[DFT (r2SCAN)] peroxide defect formed by hole self-trapping (charge state +2) in a-InGaZnO4, within a few angstroms of a valence-band-edge oxygen atom, originally with zinc neighbors at 1.89, 1.98, 2.00 and 2.00 Å (remark: a learned potential made the glass; not checked against measurements, and a related check on crystals missed; a single hole may be bound too weakly; one site in one model; the holes would rather be in the valence band): effective U of the defect = -0.05 eV